Calculated properties

Within r2SCAN+rVV10, C₁₄H₁₀Cl₂N₂ in P2₁/c is found to have an energy spacing of the two uppermost valence bands of 0.00 eV.